Computed values

Ge(100)-(2×1) with H-Ge-Ge-H surface dimers (one H per dimer atom), PCl3 adsorbed, A = 1.28 nm² per cell | transition-state theory on optB88-vdW//r2SCAN+rVV10 (remark: not checked against measurements) | log10 of the rate coefficient for molecular desorption in s⁻¹ at 150 °C 12.6
(101) surface of α-cristobalite SiO2 with 4.9 Q³ silanols/nm², band of the Si-O stretch of OH bonded to Si (mixed with the motion of the slab's own bonds; the higher in wavenumber of 2 such; one mode per cell) at the reacting site after the step O-SiH2I* + H2O → O-SiH2(OH)* + HI (earlier: SiH2I2 binds at O-H and loses I as HI), in-plane cell area of 1.6 nm² | rev-vdW-DF2 (remark: the product may have lower forms) | mean length of the bonds involved in the stretch 1.635 Å
OsSi (Pm-3m), jump of one host Os atom into a neighboring Os vacancy, 2.94 Å jump with fractional vector 1, 0, 0 | RPBE + a wind-force scattering model (remark: the same calculation in r2SCAN missed its lab check; the scattering model may not suit this case; its sign is often wrong in transition metals) | wind effective charge–resistivity product K for current along the hop direction (negative if the atom is pushed with the electrons) -595 micro-ohm cm
gas-phase ion-pair formation e⁻ + Hdmpd → (CH3)2CCHCCH2⁺ + CH3⁻ + e⁻, parent molecule: 2,4-dimethyl-1,3-pentadiene | B2GP-PLYP-D3(BJ)//ωB97X-D3(BJ) (remark: not checked against measurements) | thermochemical threshold at 0 K 10.20 eV
hafnon (HfSiO4), nearest-neighbor H_{i}–V_{O} pair, global-minimum configuration found for each charge state | DFT (r2SCAN) (remark: not checked against measurements) | lowest principal value of the force dipole tensor at defect charge q = -1, Fermi level at the top of the valence band (positive when it dilates the crystal) -8.8 eV | intermediate principal double-force moment of the defect (elastic dipole, positive = expansive), charge -1, Fermi level at the top of the valence band -1.1 eV | largest elastic dipole eigenvalue at charge -1, Fermi energy at the valence-band maximum (positive if the lattice expands) 5.8 eV
single Mo atom on free-standing graphene with a 3-atom vacancy cluster (trivacancy), where the atom settles on the sheet | r2SCAN+rVV10 | Bader partial charge of molybdenum 1.48 e | Hirshfeld magnetic moment of Mo 1.43 μB | total magnetic moment 1.01 μB | distance of closest approach between Mo and C atoms 2.06 Å
gaseous ZrMe, name: methylzirconium | PBE0-D3(BJ)//ωB97X-D3(BJ) (remark: a ground state's spin is unsure) | electronic energy of the S = 3/2 state relative to the S = 1/2 state -0.13 eV
atomic H adsorbed on AlN(10-10), with one F on each top Al and one H on each top N, areal density of adsorbates: 1.08 nm⁻² | r2SCAN+rVV10 | minimum non-bonding H···H separation, adsorbate to surface 2.37 Å
one Fe atom adsorbed on freestanding graphene with an SW defect | HSE06+rVV10 on r2SCAN+rVV10 geometries (remark: the same calculation in r2SCAN+rVV10 missed its lab check) | binding energy at the global-minimum site with respect to the free atom, positive if bound 0.93 eV | transition-state energy for penetration relative to the free atom 3.17 eV | lowest-energy-site energy with respect to an adatom on the pristine monolayer -0.79 eV | transition-state energy of through-layer migration, adatom on the pristine layer as reference 3.31 eV
gas-phase dissociative ionization e⁻ + Ti(NMe2)(OH)2 → Ti(OH)2 + NMe2⁺ + 2 e⁻ | r2SCAN-D4//ωB97X-D3(BJ) (remark: not checked against measurements; a ground state's spin is unsure; the ion is taken intact, though it has a lower isomer) | thermochemical threshold at 0 K 12.11 eV
Co (0001), bare, WCl5 adsorbed, 0.84 nm² supercell, gas pressure 10 Pa | transition-state theory on optB88-vdW//r2SCAN+rVV10 (remark: not checked against measurements; its electronic state is in doubt) | base-10 logarithm of the equilibrium fractional coverage of the intact adsorbate at 250 °C, without reactions 0.0
monoclinic HfO2 (P21/c), Mo on Hf's site, charge -1, spin 3/2, about C1 symmetry, nucleus: O with 3 Hf at 2.12 to 2.24 Å and 1 Mo at 2.23 Å, 2.23 Å from the atom with the most spin | r2SCAN on HSE06 geometries (remark: in a test radical the isotropic part was over 25% off the all-electron value) | a_iso(¹⁷O) -6.10 MHz | anisotropic ¹⁷O hyperfine coupling constant b (A∥ = a + 2b) 1.24 MHz
the gas-phase dissociation Cu(N2)⁻ → Cu⁻ + N2 | ωB97M-V//ωB97X-D3(BJ) (remark: not checked against measurements) | ΔE_diss(0 K) 0.03 eV
monoclinic HfPdGe (P2_1/m), crystal structure from r2SCAN, cell edges b, a, c in order of increasing length | r2SCAN + SOC + Boltzmann transport with a constant mean free path (remark: not checked against measurements) | three-axis-averaged transverse orbital Δρ/ρ(0) at Bℓ = 100 T nm (ℓ the mean free path) 2.8 % | three-axis-averaged transverse orbital Δρ/ρ(0) at Bℓ = 1000 T nm (ℓ the mean free path) 80 % | longitudinal Lorentz-force magnetoresistance Δρ/ρ_0 (three-axis mean, B × mean free path = 100 T nm) 1.4 % | longitudinal Lorentz-force magnetoresistance Δρ/ρ_0 (three-axis mean, B × mean free path = 1000 T nm) 28 %
Be/O co-substituted wurtzite AlN (2.08% of cation sites Be, 2.08% of anion sites O), fully relaxed, single Al47BeN47O SQS | r2SCAN+rVV10 | piezoelectrically stiffened longitudinal sound velocity along the c axis 11.21 km/s
reaction Rh(C2H4)2(Cp)* → Rh(C2H4)(Cp)* + C2H4* on Si-terminated MnP-type RhSi(011) (axes b < a < c) | rev-vdW-DF2 (remark: this method puts whole depositions too far uphill) | Δ_rE for separately adsorbed species -1.66 eV